DFT results

Calculations on ordered In0.6Ga0.2Al0.2As0.2Sb0.8 (space group Pm, monoclinic) with N12 yield an energy of mixing from In4AlAsSb4 and Ga4AlAsSb4 in the R3m structure of 13.91 meV/atom.